Calculated properties

Q: What does ωB97M-V//ωB97X-D3(BJ) give for the gas-phase protolysis Mo((CH3)3CN)2(N(CH3)2)2 + H2O2 → Mo((CH3)3CN)2(N(CH3)2)(OOH) + HN(CH3)2 (remark: this method missed its lab check on transition metals' reaction enthalpies)?
A: The enthalpy change of the reaction at 298 K is -35.7 kJ/mol, the reaction Gibbs free energy (T = 100 °C, p = 1 bar) is -34.8 kJ/mol, the reaction Gibbs free energy (T = 200 °C, p = 1 bar) is -35.3 kJ/mol, the reaction Gibbs free energy (T = 300 °C, p = 1 bar) is -35.8 kJ/mol and the reaction Gibbs free energy (T = 400 °C, p = 1 bar) is -36.4 kJ/mol.

Q: What does r2SCAN-D4/SMD//B3LYP-D4 with 12 explicit outer waters give for the conversion of [MoO2(C6H5O2)2] to [MoO(C6H4O2)(C6H5O2)2] in water with uptake of C6H6O2 and release of H2O (ligand, in any protonation state: catecholate) (remark: not checked against measurements, and ωB97M-V/SMD's mean absolute error on binding constants is 2.5 log units)?
A: The log10 equilibrium constant (25 °C) is -3.9.

Task: estimate the RPBE on r2SCAN geometries result for Pd diffusion via vacancies in dititanium nitride (P4_2/mnm, no. 136) (on the Ti sublattice, in a pair with one Ti vacancy) (remark: not checked against measurements; activation energies built on it missed their lab check).
Answer: barrier to long-range 3D migration 2.16 eV and highest saddle-point energy for solute jumps, relative to the most stable solute–vacancy pair 0.99 eV

Task: estimate the GGA-PBEsol result for Si-terminated CoSi2(111)/Ru(0001) coincidence interface with Mo on the Co site (0.86 nm² of interface per solute atom, supercell with 7:13 surface cells, rotation angle 5.2°, in-plane strains in Ru of 2% and 2%) (remark: the same calculation in r2SCAN missed its lab check; an idealized interface, with no sites tried inside the Ru; the conductor would break within itself first).
Answer: Rice-Wang change in work of separation per solute atom, solute on the Ru fracture surface (negative if embrittling) 2.09 eV

Q: What does optB88-vdW//rev-vdW-DF2 give for the reaction C2H5* → CH3CH* + H* on Al-terminated D023-ZrAl3(110) (remark: the same calculation in rev-vdW-DF2 missed its lab check)?
A: The energy barrier for the surface reaction from the adsorbed initial state is 1.31 eV.

Q: What does HSE06 on r2SCAN geometries give for Ga-core undissociated 60° dislocation with O on the As site, in gallium arsenide (F-43m, no. 216) (Burgers vector 1/2⟨110⟩, line along ⟨110⟩, glide plane (111), core structure: glide set, with a 5/7 ring and a single period, one defect per 16.0 Å of line) (remark: the same calculation in r2SCAN missed its lab check in Si; includes the potential of a charged line, which depends on the cell)?
A: The Eb to the dislocation (Eb > 0 attractive), EF at midgap, q_core = -1, q_bulk = +1 is 1.51 eV, the defect–dislocation interaction energy at defect charge q = +1, with attraction counted as positive is 1.01 eV and the defect–dislocation interaction energy at defect charge q = -1, with attraction counted as positive is 2.10 eV.

Q: What does r²SCAN give for Mg substituting for Al at the Σ3 (112)[1-10] symmetric tilt grain boundary in IrAl with the CsCl structure (solute swapped for an Al atom 1.3 Å from the plane of the boundary, one per 0.88 nm² of boundary area) (remark: not checked against measurements)?
A: The energy change on moving the solute from a substitutional site in bulk IrAl to the segregation site is 0.18 eV.

Q: What does r2SCAN+rVV10//rev-vdW-DF2 give for the reaction 1/3 [CuCl]3(g) + 1/2 chd(g) → Cu(s) + 1/2 C6H6(g) + HCl(g) (chd: 1,3-cyclohexadiene) (remark: this method missed its lab check, putting depositions too far uphill)?
A: The reaction energy from total electronic energies is -0.41 eV, the ΔrG at 200 °C, pi = 1 bar for every gas is -0.83 eV, the ΔrG at 300 °C, pi = 1 bar for every gas is -0.90 eV and the ΔrG at 400 °C, pi = 1 bar for every gas is -0.98 eV.

Q: What does HSE give for the Mg_Ti-v_O complex in rutile (titanium dioxide) (charge -1, spin 1/2, about C1 symmetry, nucleus: Ti with 6 O at 1.97 to 2.05 Å, with the most spin)?
A: The net spin within the atom's Voronoi cell is 0.754 electrons, the atomic s spin population ρs (PAW sphere) is 0.007 electrons, the spin-up minus spin-down p occupation in the atom's PAW sphere is 0.006 electrons and the d-orbital spin population in the atom's PAW sphere is 0.731 electrons.

Q: What does r²SCAN give for fluorine at the coincidence-lattice interface of copper (111) with the aluminum-terminated (0001) face of α-phase Al2O3 (minimum-energy site, areal solute density 1/0.72 nm⁻², commensurate 13:4 surface cells, θ = 13.9°, ε(Al2O3) = -4.2%, -4.2%) (remark: an idealized interface, with no sites tried inside the Al2O3)?
A: The solute-to-nearest-Al distance for the F solute is 1.71 angstrom, the solute-to-nearest-Cu distance for the F solute is 2.02 angstrom, the Bader charge on the F solute atom is -0.88 e and the Voronoi polyhedral volume of the F solute atom is 12.0 Å3.

Task: estimate the HSE06 on r2SCAN geometries result for an O atom (bonded to 1 In, 1 Ga and 1 Zn; 3.05 Å from the defect) at an O vacancy with one H 2.9 Å away (charge -1; as H on metal; the missing O was bonded to 1 Ga and 3 Zn; the metals nearest to the vacant site are Zn at 1.7 Å, Ga at 1.7 Å, Zn at 1.7 Å, Zn at 2.6 Å and Zn at 2.9 Å) in amorphous 1:3:6 indium-gallium-zinc oxide (remark: such values missed their lab check; a learned potential made the glass; metals trap two of the electrons, and in HSE06 such forms are almost never as stable as charge +1).
Answer: electric quadrupole coupling constant C_Q of the O-17 nucleus 5.89 MHz

Task: estimate the PBEsol on r2SCAN+rVV10 geometries result for perovskite (BaTiO3)_8 containing 6 Ba-site La and 6 Ti-site Al (one quasi-random cell, stress-free, space group Ama2, pseudocubic axes a ≤ b ≤ c) (remark: not checked against measurements).
Answer: mean O Born charge Z* parallel to a -2.64 e, mean Born effective charge Z*bb of O -2.60 e and site-averaged BEC of O along c -2.60 e

Q: What does harmonic transition-state theory on RPBE//rev-vdW-DF2 give for decomposition of adsorbed CHCCHCHO to adsorbed CCHCHO and adsorbed CH on the Pt(111) surface (remark: the saddle has no imaginary mode on a rigid slab)?
A: The log10 of the rate constant of the forward reaction in s⁻¹ at 200 °C is 2.2, the log10 of the rate constant of the forward reaction in s⁻¹ at 300 °C is 4.1, the log10 of the rate constant of the forward reaction in s⁻¹ at 400 °C is 5.4 and the base-10 logarithm of the per-site reverse rate constant in s⁻¹ at 300 °C and unit coverages is -2.5.

Task: estimate the PBEsol + harmonic transition-state theory on rescaled r2SCAN geometries and vibrations result for F_i migration in hafnium (P6_3/mmc, no. 194) (fastest diffusion direction, nearly isotropic, p(HF) = p(H2) = 1 bar, assuming a dilute solution and no compound formation) (remark: not checked against measurements; beyond the dilute limit, so only a formal value).
Answer: log₁₀[Φ/(atoms m⁻¹ s⁻¹)] at 100 °C 8.6, log₁₀[Φ/(atoms m⁻¹ s⁻¹)] at 400 °C 12.7 and log₁₀[Φ/(atoms m⁻¹ s⁻¹)] at 800 °C 14.7

Q: What does HSE06 on r2SCAN geometries give for an O atom (bonded to 1 In, 1 Ga and 2 Zn; 2.93 Å from the defect) at an O vacancy holding one H (charge -1; as H on metal; the missing O was bonded to 1 In, 1 Ga and 2 Zn; nearest metals Ga at 1.9 Å, Zn at 2.1 Å, In at 2.4 Å, Zn at 2.6 Å and In at 3.3 Å) in amorphous 1:1:4 indium-gallium-zinc oxide (remark: such values missed their lab check; a learned potential made the glass; it may ionize in a larger cell; metals trap two of the electrons, and in HSE06 such forms are almost never as stable as charge +1)?
A: The electric quadrupole coupling constant C_Q of the O-17 nucleus is -2.55 MHz.

Task: estimate the r2SCAN on HSE06 geometries result for a Cl_Si center in diamond cubic silicon (Fd-3m, no. 227) (charge 0, spin 1/2, about C1 symmetry, nucleus: Cl with 1 Si at 2.15 Å, part of the defect, 3.02 Å from the atom with the most spin) (remark: may be spin-contaminated).
Answer: CQ(³⁵Cl) -29.7 MHz and net spin within the atom's Voronoi cell 0.058 electrons